Calculated properties

1. CO adsorbed on α-cristobalite SiO2(101) with 4.9 F per nm², coverage 0.61 per nm², intact: ωB97M-V//r2SCAN+rVV10 (remark: not checked against measurements) ΔE_ads (negative means binding) -0.16 eV
2. acetone adsorbed on Si0.5Ge0.5(100)-(2×1), with one H on each dimer atom, coverage 0.82 per nm², intact: r2SCAN+rVV10 (remark: not checked against measurements; one random arrangement of the alloy; at best metastable, as a reacted form is lower in r2SCAN+rVV10) ΔE_ads (negative means binding) -0.37 eV
3. NH3 adsorbed on the hydroxylated (0001) surface of α-Al2O3 carrying 5.1 terminal and 5.1 bridging OH per nm², adsorbed as the whole molecule, 0.73 per square nanometre: ωB97M-V//r2SCAN+rVV10 (remark: not checked against measurements; at best metastable, as a reacted form is lower in r2SCAN+rVV10; a bond of the surface opens) ΔE_ads (negative means binding) -1.11 eV
4. Zr(NMe2)4 adsorbed on Ru(0001), with a full layer of H in fcc hollows, adsorbed as the whole molecule, 0.99 per square nanometre: rev-vdW-DF2 (remark: not checked against measurements; partly dissociated, with a bond stretched by over 18%; a bond of the surface opens) ΔE_ads (negative means binding) -1.47 eV